DFT results

compound  symmetry  case  theory  remark  result
Y2Sc4InN7  R-3m  neutral Y vacancy, 42-atom cell, from the pure elements  hybrid DFT (HSE06)  doubtful: it includes the strain energy of another functional's geometry  formation energy 9.7 eV
NbVCo2  P4/mmm  Fe substituting for Co, 1 in 16  DFT (PBEsol)  doubtful  density of states within about 0.4 eV of the Fermi energy 1.138 states/eV per atom
Ag<sub>2</sub>SbF<sub>8</sub> (001)  C2/m  8.8 Å slab  DFT (r2SCAN)  -  CBM depth below vacuum 7.2 eV
NbMn<sub>4</sub>In  F-43m  Ge<sub>In</sub>, 1/4 substitution  DFT (PBEsol)  -  density of states within about 0.4 eV of the Fermi energy 1.165 states/eV per atom; spin polarization around the Fermi energy 31.36 %; total spin magnetic moment of the cell 12.29 μ_B; maximum atom-resolved spin moment 0.847 μ_B
InGa<sub>3</sub>AsSb<sub>3</sub>  R3m  neutral Ga<sub>In</sub>, 32-atom supercell, referenced to the pure elements  PET-MAD-S 1.6 (machine-learned potential)  -  formation energy -0.2 eV
Ag<sub>3</sub>PSe<sub>4</sub>  Pmn2<sub>1</sub>  -  DFT (r2SCAN)  -  calculated minimum vertical band gap 0.978 eV
Co<sub>2</sub>AgCu<sub>4</sub>  R3m  Au<sub>Co</sub> (site 1 of 2), 25% Au doping  DFT (PBEsol)  -  density of states within about 0.4 eV of the Fermi energy 0.644 states/eV per atom; spin polarization around the Fermi energy -50.90 %; total spin magnetic moment of the cell 4.828 μ_B; maximum atom-resolved spin moment 1.650 μ_B
BaCa4Zn  P4/mmm  (110) surface, 8.1 Å film  DFT (LDA)  doubtful  density of states within about 0.2 eV of the Fermi energy 1.257 states/eV per atom